Simulation summary

When K2NiF4-type ZrBa₂S₄ is calculated with GGA-PBE, the net magnetic moment μ is 0.00 μB/atom.
We ran r²SCAN on cubic PbCsF₃ and found that its net magnetic moment μ is 0.00 μB/atom.
When cubic GdCa₃SbTe₃ in Pm3̄m is calculated with r²SCAN (remark: the magnetic order is undecided), the net magnetic moment μ is 0.88 μB/atom.
When K2Au3 in P3121 is calculated with r²SCAN, the net magnetic moment μ is 0.00 μB/atom.
We ran r²SCAN on orthorhombic Ru₂Mn in Pnma and found that its net magnetic moment μ is 0.00 μB/atom.
When monoclinic BaSCNCl in P2₁/m is calculated with r²SCAN, the net magnetic moment μ is 0.00 μB/atom.
We ran r²SCAN on cubic SnMnCs₂Cl₆ in Fm3̄m and found that its net magnetic moment μ is 0.00 μB/atom.
We ran r2SCANh on rhombohedral SnHfCd₂O₆ in R3 and found that its net magnetic moment μ is 0.00 μB/atom.
When KTcO2F in P4/mmm is calculated with r2SCAN+rVV10, the net magnetic moment μ is 0.00 μB/atom.
When Li2CdSi in P63/mmc is calculated with r²SCAN, the net magnetic moment μ is 0.00 μB/atom.
When tetragonal CoFe₂As in P4/mmm is calculated with r²SCAN, the net magnetic moment μ is 1.92 μB/atom.
When orthorhombic Mg₃Rb₂GeP₄ in C222 is calculated with r2SCAN+rVV10, the net magnetic moment μ is 0.00 μB/atom.
We ran r2SCAN+U on FeVO4 in Imma and found that its net magnetic moment μ is 0.00 μB/atom.
We ran r²SCAN on monoclinic Fe₄SiP₃ in Pm and found that its net magnetic moment μ is 0.00 μB/atom.
When hexagonal AlAuTi in P6₃/mmc is calculated with r²SCAN, the net magnetic moment μ is 0.00 μB/atom.
When hexagonal VAgCl₃ in P6₃/mmc is calculated with r2SCAN+U+rVV10, the net magnetic moment μ is 0.00 μB/atom.
When orthorhombic MnNaO₂ is calculated with r2SCAN+rVV10, the net magnetic moment μ is 0.00 μB/atom.
When rhombohedral Ta₂H in R3 is calculated with r²SCAN, the net magnetic moment μ is 0.00 μB/atom.
We ran r²SCAN on monoclinic NiLaCaSi₂ in C2/m and found that its net magnetic moment μ is 0.00 μB/atom.
We ran GGA-PBE on hexagonal Al₃NiY₃Si₂ in P6̄2m and found that its net magnetic moment μ is 0.00 μB/atom.
When orthorhombic PtMg₂O₄ in Imma is calculated with r2SCAN+rVV10, the net magnetic moment μ is 0.00 μB/atom.
When schafarzikite-type CoSb₂O₄ is calculated with r2SCAN+U, the net magnetic moment μ is 0.00 μB/atom.
When triclinic ReLaBa₂O₆ in P1̄ is calculated with r²SCAN, the net magnetic moment μ is 0.00 μB/atom.
When tetragonal CoCr₂H₅ in I4mm is calculated with r²SCAN, the net magnetic moment μ is 1.00 μB/atom.